First-principles data

Formula, Symmetry, System, Method, Remark, Magnetization M [μB per atom]
BaSrZrMnO6, F-43m, -, LDA+U, not the ground state, 0.3
YNpSb2, P4/mmm, -, DFT (LDA), -, 1.0
HoRu2Si2, I4/mmm, -, DFT-PBEsol, -, 0.8
L10 CoNi, P4/mmm, "(110) surface, 8.6 Å film", rMGGAC, -, 1.3